DFT results

crystal & case & functional & remark & desorption energy of the volatile etch product [eV] \\
\hline
(11-20) facet of α-AlF$_{3}$ & reaction Al(NMe2)* + 2 F* → Al vacancy + AlF2(NMe2)(g) at a top Al atom (originally bonded to 5 F), 1.39 nm² cell & RPBE//r2SCAN+rVV10 & not checked against measurements & 1.98 \\